Crystal	Symmetry	Case	Functional	Remark	Result
isolated neutral Li–Ga atom pair	-	μ < 0 if Ga is δ−, lowest-energy electronic solution found	scalar-relativistic r2SCAN	-	permanent dipole moment (PDM) at R = 0.07 Å -1.09 D; permanent dipole moment (PDM) at R = 0.1 Å -0.95 D; permanent dipole moment (PDM) at R = 0.125 Å -0.81 D; permanent dipole moment (PDM) at R = 0.15 Å -0.76 D; permanent dipole moment (PDM) at R = 0.2 Å -0.90 D; permanent dipole moment (PDM) at R = 0.25 Å -1.14 D
SnO₂:Ce (P42/mnm, 4.17% of the Sn sublattice, [Ce] = 1.1×10²¹ cm⁻³)	-	neutral dopants arranged periodically, fixed undoped r2SCAN cell, without spin-orbit interaction	TASK on r2SCAN geometries	the same calculation in HSE06 missed its lab check; other states lie between the host-like edges	calculated Δ(EC − EV) on doping for the host-like band edges 0.262 eV
gaseous RhCp(N2)	-	name: (cyclopentadienyl)(dinitrogen)rhodium	r2SCAN-D4//ωB97X-D3(BJ)	the singlet is spin-contaminated, so the true gap may differ much; a ground state's spin is unsure	ΔE(triplet → singlet) excluding zero-point energy 0.12 eV
hydroxylated monoclinic HfO2(-111), with 2.3 terminal OH and 2.3 bridging OH per nm²	-	surface Hf atom (bonded to 6 O, and to N of the adsorbate; 1.7 Å below the adsorbate-free surface's top heavy atom; one of 2 alike) beside the adsorbed product of the step O-H* + Hf(NEt2)4 → O-Hf(NEt2)3* + HNEt2, coverage 0.76 per nm²	r2SCAN on r2SCAN+rVV10 geometries	the product may have lower forms	ground-state Bader charge of Hf 2.65 e; Bader charge on Hf in the core-hole state, including the charge of the hole 2.76 e; range (max − min) of Hf 4f7/2 shifts over like atoms in the initial-state approximation 0.11 eV
aqueous cleavage of the Al-N bond of Al(OH)2(H2O)-NHAl(OH)2(H2O) (a cluster model of AlN) by NH2OH (by its O)	-	3 extra explicit H2O, [etchant] = 1 M, incoming ligand coordinates to the metal first	r2SCAN-D4/SMD//B3LYP-D4	this method missed its lab check; the metal has fewer neighbors than in many solids, so may react far more easily than its film; the metal may hold too few waters; ωB97M-V's barriers on metals are below measured ones; forms with a further bridge, which can be much lower, were left out	ΔG‡(25 °C, largest rise from reactants or any earlier minimum) 56.6 kJ/mol; log10 of the per-bond transition state theory rate in s⁻¹ at 25 °C in 1 M etchant 2.9
HfF4(100) with one added HfF4 unit	-	ligand transfer F* + SiCl4 → Cl* + SiFCl3, which hands Cl to the added Hf atom (originally bonded to 6 F), 1.52 nm² cell	rev-vdW-DF2//r2SCAN+rVV10	r2SCAN+rVV10 missed its lab check on barriers	Ea from the adsorbed state 0.62 eV; transition-state energy relative to the separated reactants 0.24 eV; ETS − E_products(ads) 0.74 eV; overall barrier including desorption (largest rise from any state to a later one) 0.62 eV
Si	-	Pt_Si–Oᵢ pair, charge +1, spin 1/2, about Cs symmetry, nucleus: Si with 4 Si at 2.35 to 2.37 Å, 5.89 Å from the atom with the most spin, mean of 2 alike	DD-PBE0 on HSE06 geometries	probably depends on the cell's size; the isotropic part lacks core polarization	²⁹Si isotropic hyperfine coupling constant -4.23 MHz; ²⁹Si anisotropic hyperfine parameter b (with A∥ = a + 2b) -1.81 MHz
a-InGaZnO₄ (cooling rate 270 K/ps)	-	In atom (bonded to 6 O; 3.83 Å from the defect) at an O vacancy holding one H (charge -1; as H on metal; the missing O was bonded to 1 In, 1 Ga and 2 Zn; nearest metals Zn at 1.7 Å, Zn at 1.8 Å, Ga at 1.8 Å, In at 2.6 Å and Zn at 3.3 Å)	LAK on r2SCAN geometries	such values missed their lab check, which had only other elements; a learned potential made the glass; it may ionize in a larger cell; metals trap two of the electrons, and in HSE06 such forms are almost never as stable as charge +1	C_Q (e²qQ/h) of ¹¹⁵In -186 MHz
alpha-quartz SiO2	P3221	P on O's site, net spin 1 μB at charge +2 and 2 μB at charge +1, in a metastable form at charge +2	HISS	it has rearranged away from the named sites; the spin is unsure; one vibration describes it poorly; such barriers missed their lab check, and real ones can be far lower	Marcus-theory energy barrier to electron capture, initial charge +2 1.31 eV; classical barrier to hole trapping by the defect in charge state +1, from configuration-coordinate curves 0.05 eV; Marcus barrier for valence-band hole capture by the +1 charge state 0.03 eV
RuOF adsorbed on Zn-precovered Ru(0001) with 13.8 Zn atoms per nm²	-	cell cross-section 1.02 nm^2	r2SCAN+rVV10//rev-vdW-DF2	the same calculation in rev-vdW-DF2 missed its lab check on clean surfaces; may be bound too weakly, as this method favours another spin	adsorption energy, with more negative values meaning stronger binding -6.41 eV; ΔΔE_ads vs. clean surface (positive = weaker binding) -1.12 eV
CH₃C* dissociation to CH₂C* + H* on Si-terminated RhSi(011), a MnP-type structure indexed with b < a < c	-	-	optB88-vdW//rev-vdW-DF2	the same calculation in rev-vdW-DF2 missed its lab check	activation energy (Ea) relative to the adsorbed reactant state 0.66 eV
hydroxylated m-ZrO₂(1̄11) at a bridging OH coverage of 4.5 nm⁻²	-	F atom (bonded to Zr of the surface; accepting an H bond from O; one of 2 alike) of reacted ClF3 (split into ClF (on O) and 2 × F (on Zr)), at a coverage of 0.75/nm²	r2SCAN ΔSCF on r2SCAN+rVV10 geometries	its lab check passed, but had no case like this; other products may be lower	F 1s core-level binding energy (CLBE, from the surface's pre-adsorption vacuum level, aligned to one measured peak) 688.59 eV
regular Si–O bond near the a-SiO₂/a-InGaZnO₄ interface (model 2)	-	2.1 Å into the amorphous SiO2 from interface 1, total charge 0, reaction: Si-O + a free H atom → Si• + H-O	r2SCAN + transition-state theory with a kT/h prefactor	one path at one site in one model; an end point may not be fully relaxed; a higher saddle may be missing; more than one step, with one saddle converged; not checked against measurements	base-10 logarithm of the zero-point-corrected forward rate in s⁻¹ at 125 °C 1.9; base-10 logarithm of the zero-point-corrected forward rate in s⁻¹ at 400 °C 6.6
the first transition state in the aqueous cleavage of the Si-O bond of Si(OH)2-O in the ring Si(OH)2O(Si(OH)2O)2 (a cluster model of strained SiO2) by HF	-	3 further explicit waters, etchant at 1 mol/L, associative path; at this point: Si-F forms and H transfer	B3LYP-D4/C-PCM	-	Si-O bond distance (bond to the leaving group) 1.651 Å; magnitude of the imaginary vibrational frequency 169 1/cm; length of the partially formed Si-F bond 2.123 Å; angle between the forming bond and the leaving-group bond 82 degrees
AlBrI₃* dissociation to AlI₃* + Br* on the (110) face of the γ phase of TiAl, Al-terminated	-	-	harmonic transition-state theory on r2SCAN+rVV10//rev-vdW-DF2	the same calculation in rev-vdW-DF2 missed its lab check on barriers; the slab's lower magnetic state isn't used; a reactant or product has no intact minimum	log10 k_fwd (s⁻¹) at 200 °C 5.0; log10 k_fwd (s⁻¹) at 300 °C 6.3; log10 k_fwd (s⁻¹) at 400 °C 7.2
RuAl	Pm-3m	O trapped at a vacancy of Ru, O next to 2 Al and 3 Ru	r2SCAN	-	d_min(O-Al) 1.78 Å; d_min(O-Ru) 2.14 Å; shortest distance from O to the ideal lattice position of a remaining Al atom 1.49 Å; off-centre distance of O from the nearest Ru vacancy site 2.1 Å